crystal  space group  theory  ⟨d⟩ from the Cu site to its 12 NNs [Å]
monoclinic CuPdCo4Pt2  P2/m  PBEsol  2.593
monoclinic Cu3Ag3Sn2  Pm  PBEsol  2.822